crystal & space group & case & method & remark & result \\
\hline
ScGa$_2$N$_3$ & Cm, #8 & - & r2SCAN meta-GGA & - & m$_h$* (harmonic average over directions) 0.876 m_0 \\
Sn$_2$Si$_3$Ge$_5$ & I-4m2, #119 & -1.5% biaxial strain in the (100) plane & MACE-MPA-0 (machine-learned potential) & - & mean atomic volume 24 Å3/atom \\
GaAl2As3 & I-4m2 & on the lattice of GaAl2P3 & PET-OMat-S (machine-learned potential) & - & elastic stiffness c44 51.38 GPa \\
HfNiSi4 & P2/c & at 6 GPa & GGA-PBE & - & near-Fermi-level density of states (DOS, window half-width ≈ 0.4 eV) 0.324 states/eV per atom \\
MoW3S8 & Imm2 & -1% biaxial strain in the (010) plane & PET-MAD-S 1.6+D3(BJ) (machine-learned potential) & - & mean atomic volume 18 Å3/atom \\
Na$_4$Br$_3$Cl & Pm-3m, #221 & +2% biaxial strain in the (001) plane & HSE06@PBE & - & calculated energy band gap 5.4 eV \\
AgCuI$_2$ & R-3m, #166 & - & r2SCAN meta-GGA & - & calculated energy band gap 0.3 eV \\
Sc$_2$InAl$_3$Cd$_3$O$_{12}$ & Cm, #8 & - & LAK & doubtful: it includes the strain energy of another functional's geometry & formation energy from the elements -2.7 eV atom⁻¹ \\
HgRuPBi & R3m, #160 & - & r2SCAN meta-GGA & doubtful: it includes the strain energy of another functional's geometry & formation energy from the elements 0.1 eV atom⁻¹ \\
half-Heusler ScPtSb & F-43m & - & r2SCAN meta-GGA & without LO-TO splitting & maximum zone-center phonon frequency (no LO-TO splitting) 228 cm-1 \\
Rb$_3$MoI$_6$ & Fm-3m, #225 & at 15 GPa & GGA-PBEsol & - & lattice parameter along the a axis 10.75 Å; crystallographic density D$_x$ 5.958 g/cm^3; mean nearest-neighbor separation 2.836 Å; avg. 1NN shell distance (Rb site) 3.604 Å \\
AuNi2 & I4/mmm & spins alternating (110) planes & GGA-PBEsol & - & net magnetization 0.0 μB/atom \\
Ni3Sn2Sb2 & C2/m & -2% biaxial strain in the (100) plane & GGA-PBEsol & - & mean atomic volume 17 Å3/atom \\
HgZnSeTe & R3m, #160 & +2% uniaxial strain along [11-20] & r2SCAN meta-GGA & - & E$_{strained}$ − E$_{unstrained}$ 1.842 meV atom⁻¹; σ (uniaxial, tension positive) 1.010 GPa \\
HfZr$_2$N$_3$ & Immm, #71 & - & GGA-PBE & - & mean atomic volume 12 Å3/atom \\
ReMoTe$_4$ & P-6m2, #187 & - & r2SCAN+rVV10 & - & near-Fermi-level density of states (DOS, window half-width ≈ 0.2 eV) 0.604 states/eV per atom \\